Crystal; Space group; Method; Result
BaPdTeO6; P312; r²SCAN; "per-atom electron population of the occupied Te(5p) states 1.2; centroid of the occupied Te 5p PDOS (E_VBM = 0) -5.33 eV; per-atom electron population of the occupied O(2p) states 5.0; centroid of the occupied O 2p PDOS (E_VBM = 0) -2.67 eV"
Bi2GeO5; Cmc21; r²SCAN; "principal component of the electric field gradient at the bismuth site -45.5 ×10²¹ V/m²; ηQ(Bi) 0.47; size of the Bi NMR quadrupolar coupling CQ 464 MHz; highest-frequency Bi NQR line 75.9 MHz; principal component of the electric field gradient at the germanium site -10.5 ×10²¹ V/m²; ηQ(Ge) 0.56"
Ti5VC5; No. 12; r²SCAN; "shear modulus of elasticity 163 GPa; Young's modulus (Y) 397 GPa; negative ratio of transverse to axial strain 0.22; ρ_calc 4.92 g cm⁻³; modulus of hydrostatic compression 236 GPa; universal anisotropy factor AU 0.06"
Co7Rh3; No. 12; r²SCAN; "per-atom electron population of the occupied Co(3d) states 7.7; Co 3d-band center vs. EF (occupied states) -2.94 eV; per-atom electron population of the occupied Rh(4d) states 8.4; Rh 4d-band center vs. EF (occupied states) -3.14 eV"
Ti-umbite (K2TiSi3O9·H2O); -; HSE06; computed band gap 5.37 eV
Y2Au4Zn3In; P-4m2; r²SCAN; "λ_dip (reflectance) 420 nm; minimum reflectance of the dip 40 %"
Sr2InIO6; No. 12; r2SCAN with spin–orbit coupling; "valence-band spin splitting 0.00 meV; spin-splitting parameter α of the valence band 0.00 eV Å; CB spin splitting 0.00 meV; spin-splitting parameter α of the conduction band 0.00 eV Å"
CsEuZnO3; No. 63; r²SCAN; "shortest Zn–O bond length 1.91 Å; shortest Eu–O bond length 2.33 Å; shortest Cs–O bond length 3.16 Å"